Computed values

| formula | space group | system | functional | result |
|---|---|---|---|---|
| orthorhombic HfVSi4 | Amm2, No. 38 | (0 1 0) surface, slab thickness = 5.4 Å | WC | work function 4.60 eV |
| triclinic MgAl4 | P-1, No. 2 | - | GGA-PBEsol | density of states within about 0.4 eV of the Fermi level 0.395 states/eV per atom |
| monoclinic SnGe7Se5S3 | Pm, No. 6 | - | rev-vdW-DF2 | density 5.058 g/cm³; mean distance to the nearest neighbour 2.537 Å; lattice constant a 8.709 Å; lattice constant b 3.858 Å; lattice constant c 11.74 Å; β of the conventional cell 111.5 ° |
| trigonal ordered MoS1.25Se0.75 | P3m1, No. 156 | neutral Mo-site vacancy (site 2 of 4), 36-atom supercell | PBE+D3(BJ) | mean outward shift of the defect site's first shell of neighbours -0.110 Å; largest shift of a host atom 0.122 Å |